Calculated properties

MnPtCuGa (F-43m, cubic) by r²SCAN => real permittivity ε′ at 633 nm -3.3, imaginary permittivity ε″ at 633 nm 10
MgIr3Al2 (P4/mmm) by r²SCAN => enthalpy of formation -0.89 eV per atom
CsYSe4 (P4/nbm) by r2SCAN+rVV10 => ΔE(VB1–VB2) 0.72 eV
Pt9CuSn2 (P4/mmm, tetragonal) by r²SCAN => L* 84, CIELAB a* 0.00, b* 6, CIE 1976 a,b chroma 6
Sc6Rh7Ga16 (Fm-3m, cubic) by r²SCAN (remark: metallic, and in good metals electrons carry most of the heat) => B/G 2.90, longitudinal sound velocity 5.04 km/s, transverse elastic wave velocity v_t 2.45 km/s, average acoustic velocity 2.75 km/s, θ_D 324 K, minimal lattice thermal conductivity (k_min) 0.87 W m-1 K-1
Hf2TiNi3PdAs4 (Pm, monoclinic) by r²SCAN => shortest Ni–As distance 2.34 Å, shortest Pd–As distance 2.49 Å, shortest Ti–As distance 2.50 Å, shortest Hf–As distance 2.70 Å
CaMg2CrN4 (Pmn21, orthorhombic) by r²SCAN => Ca-site V_zz -1.71 ×10²¹ V/m², asymmetry parameter of the electric field gradient at Ca 0.42, magnitude of the Ca quadrupole coupling constant 1.68 MHz, highest ν_NQR(Ca) 0.354 MHz, Mg-site V_zz 0.78 ×10²¹ V/m², asymmetry parameter of the electric field gradient at Mg 0.72
HfZrFeSi2 (C2/m, monoclinic) by r²SCAN => Bader partial charge averaged over Hf sites 1.52 e, Bader partial charge averaged over Zr sites 1.37 e, Bader partial charge averaged over Fe sites -0.56 e, Bader partial charge averaged over Si sites -1.16 e
Ta6FeRu5 (Immm) by r²SCAN => Ta 5d partial density of states at the Fermi level per eV per Ta atom 0.79, Fe 3d partial density of states at the Fermi level per eV per Fe atom 0.28, Ru 4d partial density of states at the Fermi level per eV per Ru atom 0.63
Na2U2SiO8F2 (I41/amd, tetragonal) by r2SCAN shifted to the HSE06 gap + SOC => long-wavelength index of refraction 1.73, electronic contribution to the dielectric constant 2.99, real refractive index (589 nm) 1.76, optical anisotropy Δn in the long-wavelength limit 0.107, optical birefringence at 589 nm 0.113, V-number 30
Zn3MnO4 (I-42m, tetragonal) by r2SCAN+U => bulk modulus 142 GPa
Y2Ir12P7 (P-3, trigonal) by r²SCAN => shortest Ir–P distance 2.28 Å, shortest Y–P distance 2.98 Å
V5Fe6Ni (Immm) by r²SCAN => Bader partial charge averaged over V sites 0.82 e, Bader partial charge averaged over Fe sites -0.59 e, Bader partial charge averaged over Ni sites -0.54 e
Sr2La2MgRu3O12 (P21/c, monoclinic), 99Ru Mössbauer effect by r²SCAN => mean isomer shift δ with respect to metallic ruthenium -0.32 mm/s
Mg4Pt3Au (R-3m, rhombohedral) by r²SCAN => product of resistivity and electron mean free path along the least favourable axis 9.45 ×10⁻¹⁶ Ω m²
WCrMn2Fe2Al2 (P-4m2, tetragonal) by r²SCAN => enthalpy of formation -0.06 eV per atom